crystal & system & functional & remark & EB, positive when bound, relative to interstitial H 4.9 Å deep in amorphous In2O3, EF = E_VBM of amorphous In2O3 [eV] & EB, positive when bound, relative to interstitial H 4.9 Å deep in amorphous In2O3, EF at the centre of the amorphous In2O3 gap [eV] & Eb (positive if bound) vs. interstitial H 4.9 Å into amorphous In2O3, EF at the conduction band minimum of amorphous In2O3 [eV] \\
\hline
substitutional carbon (C_O) with additional hydrogen near the a-HfO2/a-In2O3 heterointerface & at a depth of 2.3 Å in amorphous In2O3 from interface 1 & r2SCAN & one site in one model; includes a wider rearrangement of the stack; an unsure charge correction; the passivant doesn't stay bonded at the defect; its depth differs with its charge; not checked against measurements & -1.03 & -1.03 & -1.03 \\